First-principles data

1. TaVGe in P4/nmm: BEEF-vdW N(E) within ~0.4 eV of E_F 0.591 states/eV per atom
2. Sr2BiF2 in I4/mmm, (101) face, film thickness 15.5 Å: HSE06 hybrid DFT calculated bandgap energy 0.00 eV
3. CdSn2I6 in C2/m, sheet, 2 ML: HSE12s calculated E_g^dir 2.733 eV
4. Ca4BiTe2I in I4/mmm, neutral iodine antisite on the calcium site (I_Ca) (next to 2 Bi, 2 I and 2 Te), 32-atom simulation cell: DFT (PBEsol) (remark: doubtful) net magnetic moment of the simulation cell (spin only) 0.251 Bohr magnetons, max. atomic spin moment m_s 0.089 Bohr magnetons
5. CdO in Fm-3m, Br substituting for O, 1 in 16: r2SCAN meta-GGA N(E) within ~0.4 eV of E_F 0.038 states/eV per atom
6. Au3Cu2 in I4/mmm, (110) face, film thickness 8.0 Å: HSE06 hybrid DFT E_vac − E_F 4.82 eV
7. Mn3Rh2Se8 in C2/m, substitutional molybdenum on the manganese site (Mo_Mn) (site 1 of 2), 1 in every 6 substituted: TM (remark: not the ground state; doubtful: it includes the strain energy of another functional's geometry) ΔE_sub 1.59 eV
8. LaNi4Zn2 in I4/mmm, neutral lanthanum antisite on the zinc site (La_Zn), 28-atom cell, chemical potentials of the pure elements: DFT (PBEsol) E_f 1.58 eV